DFT results

optB86b-vdW on r2SCAN geometries gives Bi in solid solution in VN (vanadium nitride) [P-6m2] (rich limits set by the pure elements or spontaneous vacancies, ignoring other compounds) (remark: the same calculation in r2SCAN missed its lab check; this route is in doubt) an equilibrium activation energy of diffusion by V vacancies, from its most stable site (V-rich) of 6.64 eV, an equilibrium activation energy of diffusion by N vacancies, from its most stable site (V-rich) of 6.20 eV, an equilibrium activation energy of diffusion by V vacancies, from its most stable site (N-rich) of 3.90 eV and an equilibrium activation energy of diffusion by N vacancies, from its most stable site (N-rich) of 14.40 eV.